Calculated properties

At the r²SCAN level, niobium nitride (Nb2N3) (Pnma, #62) shows an interband ε2 (3 eV) of 12 and an interband ε2 (5 eV) of 13. At the r²SCAN level, lanthanum cobalt nitride (LaCoN3) (P-1, #2) shows a mean electron mass of 1.10 m_e. At the r2SCAN+U level, CeB2O4Cl (P-1, #2) shows an elastic constant (C11) of 232 GPa, an elastic constant (C12) of 62.2 GPa, an elastic constant (C13) of 24.5 GPa, an elastic constant (C22) of 188 GPa, an elastic constant (C23) of 32.1 GPa and an elastic constant (C33) of 110 GPa. According to r²SCAN, scandium zirconium sulfide (Sc3ZrS4) (P2/c, #13) has a resistivity times mean free path along worst axis of 17.2 ×10⁻¹⁶ Ω m². According to r²SCAN, rhodium antimonide (RhSb3) (Im-3, #204) has a states at Fermi level with spin-orbit coupling of 0.00 per eV per atom. At the r²SCAN level, Pt8Cu2Al intermetallic (C2/m, #12) shows a mean Bader basin volume (Pt) of 16.8 Å³, a mean Bader basin volume (Cu) of 10.3 Å³ and a mean Bader basin volume (Al) of 4.8 Å³. According to r²SCAN, RhIrCu (P63mc) has a mean interband ε2 from 800 to 2500 nm of 88. At the HSE level, LiVPO4 (Cmcm) shows a computed band gap of 4.48 eV. According to r²SCAN, Mg2ZrZn4 intermetallic (Immm, #71) has a resistivity times mean free path along worst axis of 20.1 ×10⁻¹⁶ Ω m². At the r²SCAN level, SrIn2Ga2 intermetallic (I4/mmm, #139) shows a plasma frequency of 4.99 eV, a rms Fermi velocity of 9.16 ×10⁵ m/s, a resistivity times mean free path of 19.5 ×10⁻¹⁶ Ω m², a lowest plasma frequency of 3.51 eV, a highest plasma frequency of 5.58 eV and a resistivity times mean free path along best axis of 16.0 ×10⁻¹⁶ Ω m². At the r²SCAN level, LaZn (Cmcm) shows a magnetisation of 0.057 T and a spin polarisation at Fermi level of 3 %. At the r2SCAN+rVV10 level, La2Sc2CBi2 (I4/mmm) shows an interband ε2 (0.5 eV) of 38, an interband ε2 (0.75 eV) of 19, an interband ε2 (1 eV) of 14, an interband ε2 (1.25 eV) of 9.8, an interband ε2 (1.5 eV) of 8.1 and an interband ε2 (2 eV) of 8.8.